crystal & space group & theory & exciton Bohr radius (Wannier-Mott model) [Å] & excitonic binding energy E$_B$ from the Mott–Wannier model [eV] \\
\hline
cubic mercury aluminum oxide HgAl$_2$O$_4$ & Fd$\bar{3}$m & the Wannier-Mott model (on r2SCAN's masses and permittivity) & 12.1 & 0.146 \\
orthorhombic indium chloride InCl & Cmcm & the Wannier-Mott model (on r2SCAN's masses and permittivity) & 14.6 & 0.078 \\
orthorhombic In$_2$Zn$_2$N$_3$F & Pmc2$_1$ & the Wannier-Mott model (on r2SCAN's masses and permittivity) & 51.5 & 0.021 \\
chalcopyrite NaPN$_2$ & I$\bar{4}$2d & the Wannier-Mott model (on r2SCAN's masses and permittivity) & 2.7 & 0.706 \\
spinel Al$_2$HgSe$_4$ & - & the Wannier-Mott model (on r2SCAN's masses and permittivity) & 92.5 & 0.009 \\
defect stannite In$_2$HgTe$_4$ & - & the Wannier-Mott model (on r2SCAN's masses and permittivity) & 77.1 & 0.010 \\
cubic cesium sodium antimonide CsNa$_2$Sb & Fm$\bar{3}$m & the Wannier-Mott model (on r2SCAN's masses and permittivity) & 41.5 & 0.023 \\
1T-SnSe2 & P-3m1 & the Wannier-Mott model (on r2SCAN's masses and permittivity) & 12.9 & 0.061 \\
cubic RbAu intermetallic & Pm$\bar{3}$m & the Wannier-Mott model (on r2SCAN's masses and permittivity) & 25.2 & 0.053 \\
rhombohedral Sn$_3$Se$_2$Br$_2$ & R$\bar{3}$m & the Wannier-Mott model (on r2SCAN's masses and permittivity) & 46.1 & 0.013 \\
orthorhombic gallium aluminum phosphide Ga$_2$AlP$_3$ & Cmc2$_1$ & the Wannier-Mott model (on r2SCAN's masses and permittivity) & 34.8 & 0.024 \\
tetragonal ordered CuGa$_{0.5}$Al$_{0.5}$Te$_2$ & I$\bar{4}$2m & the Wannier-Mott model (on r2SCAN's masses and permittivity) & 79.1 & 0.009 \\
beta-Ga2Se3 & Cc & the Wannier-Mott model (on r2SCAN's masses and permittivity) & 28.4 & 0.037 \\
monoclinic ordered Hg$_{0.25}$Zn$_{0.75}$O & C2 & the Wannier-Mott model (on r2SCAN's masses and permittivity) & 11.2 & 0.126 \\
orthorhombic lithium magnesium zinc nitride Li$_3$MgZn$_2$N$_3$ & Imm2 & the Wannier-Mott model (on r2SCAN's masses and permittivity) & 20.2 & 0.064 \\
BaTa2S4 & Pmm2 & the Wannier-Mott model (on r2SCAN's masses and permittivity) & 27.1 & 0.025 \\